When Bi2MnFeO6 (Cm) is calculated with r2SCAN+U+rVV10, the energy of formation is -1.58 eV/atom.
We ran Boltzmann equation in PET-MAD (on a structure that the potential relaxed and DFT didn't) on SrCaSi (Pnma) (temperature: 300) and found that its mean lattice thermal conductivity at 300 K by the Boltzmann equation in a learned potential is 2.70 W/(m K), its lattice thermal conductivity in its best direction at 300 K by the Boltzmann equation in a learned potential is 2.80 W/(m K), its lattice thermal conductivity in its worst direction at 300 K by the Boltzmann equation in a learned potential is 2.60 W/(m K), its ratio of the best direction's lattice thermal conductivity to the worst's at 300 K by the Boltzmann equation in a learned potential is 1.08, its mean lattice thermal conductivity with one isotope of each element at 300 K by the Boltzmann equation in a learned potential is 2.70 W/(m K) and its mean width of the phonons, as a share of their frequency, at 300 K by the Boltzmann equation in a learned potential is 1.5 %.
We ran DD-r2SCANH with spin-orbit coupling on K2PdBr2F2 (Cmmm) and found that its excess of the least direct gap over the band gap by DD-r2SCANH is 0.00 eV.
When RaAg2GeS4 (I-42m) is calculated with r²SCAN, the electronic permittivity by r2SCAN is 5.89.
We ran r2SCAN+rVV10 on Bi2S3 (C2/c) and found that its density is 6.64 g/cm³ and its cohesive energy is 3.23 eV/atom. Experiment gives Bi2S3 (Pnma) a cohesive energy of 1393.7 kJ/mol, or 2.8889 eV per atom (298 K, standard enthalpy of atomisation). Experiment gives Bi2S3 (bismuthinite, Pnma) a density of 6.78 g/cm³ (natural mineral).
We ran r²SCAN on Cs2PbMnCl6 (Fm-3m) and found that its energy of formation is -1.87 eV/atom.
We ran r2SCAN+rVV10 on NaPbBiCl6 (P-6) and found that its density is 5.19 g/cm³ and its cohesive energy is 3.06 eV/atom.
When Mg3(O2)4 (R-3m) is calculated with r2SCAN+rVV10, the net moment is 0.00 μB/atom.
When BiVO4 (Cmc2_1) is calculated with GGA-PBE, the net moment is 0.00 μB/atom.
When Ba3AlAs3 (Cmce) is calculated with r2SCAN+rVV10, the calculated band gap is 0.90 eV.
When Na2MnScO3F (R3m) is calculated with r2SCAN+U, the density is 3.66 g/cm³ and the energy above competing phases is 14 meV/atom.
When Na2Ca3V2F12 (Cm) is calculated with r2SCAN+U, the density is 3.15 g/cm³.